| formula | symmetry | case | theory | lattice parameter along the a axis [Å] | c [Å] | ⟨d⟩ from the doped site to its 4 NNs [Å] | change in average atomic volume [%] |
|---|---|---|---|---|---|---|---|
| tetragonal UFe2P2 | P4/nmm | manganese-on-iron substitution (4-fold site), 25% Mn substitution | DFT-PBEsol | 3.895 | 8.708 | 2.264 | 0.475 |